| crystal | symmetry | system | functional | remark | result |
|---|---|---|---|---|---|
| Ti3Sn | Pm-3m | +0.75% uniaxial strain along [001] | DFT-PBEsol | - | density of states within about 0.2 eV of the Fermi energy 1.361 states/eV per atom; mean carrier speed at the Fermi energy 1.936 10⁵ m/s; strain energy 0.036 meV per atom; applied uniaxial stress (σ > 0 for tension) 0.153 GPa |
| AgPt₂ScO₄ | Immm, No. 71 | - | DFT-PBE | doubtful: it relaxed to a cell whose proportions differ from the given one's by over 8% | density of states within about 0.2 eV of the Fermi energy 0.677 states/eV per atom |
| InAlO₃ | Pm-3m, No. 221 | - | BLYP | - | density of states within about 0.2 eV of the Fermi energy 0.273 states/eV per atom |
| CuCoSeTe | - | 2D form, on the lattice of FeCoSeTe | DFT (LDA) | - | density of states within about 0.2 eV of the Fermi energy 1.005 states/eV per atom; spin polarisation of the electronic states near the Fermi level -41.57 %; maximum atom-resolved spin moment 1.471 Bohr magnetons |